Calculated properties

cubic RhInBi [F-43m], Cu atom occupying a Rh lattice site, 1 of 8 replaced by DFT-r2SCAN (remark: doubtful) -> substitution energy 0.83 eV
monoclinic RbH3O2 [Cc], P atom occupying an O lattice site (3-fold site), 1 of 12 replaced by DFT-PBEsol -> substitution energy 5.17 eV